Crystal & Symmetry & System & Functional & Remark & Maximum zone-center phonon frequency (no LO-TO splitting) [cm-1] \\
\hline
tetragonal PdMg$_2$ & I4/mmm, No. 139 & at the lattice parameters of Ti$_2$Pd & hybrid DFT (HSE06) & without LO-TO splitting & 347 \\